HfO2 (space group Pca21); AM05 (remark: doubtful: it includes the strain energy of another functional's geometry); enthalpy of formation: -3.59 eV/atom [observed: HfO2 (monoclinic, P21/c): formation enthalpy = -1117.6 kJ/mol (298 K, combustion calorimetry)]
Cd2Zn3O5 (space group Cm); PBE+D3(BJ); enthalpy of formation: -1.22 eV/atom
PbSn2O3 (space group P21/m); DFT-PBEsol; enthalpy of formation: -1.31 eV/atom
Mo2SeTe3 (space group Pmn21), sheet, 1 layer; r2SCAN+rVV10 (remark: doubtful: it includes the strain energy of another functional's geometry); enthalpy of formation: -0.32 eV/atom